compound  symmetry  functional  mean atomic volume [Å^3/atom]
ScRu₄Sn₃  #139  r²SCAN  16.2